First-principles data

compound, symmetry, system, method, remark, formation enthalpy [eV]
La1 O4 Ta1, "C2/c, no. 15", "Liᵢ[0], relative to the pure elements, supercell of 24 atoms", r2SCAN meta-GGA, doubtful: it includes the strain energy of another functional's geometry, 1.02
Al1 As6 Ga7 P2, "R3, no. 146", "Al_Ga[0] (site 2 of 3), relative to the pure elements, supercell of 32 atoms", DFT (PBEsol), -, -0.26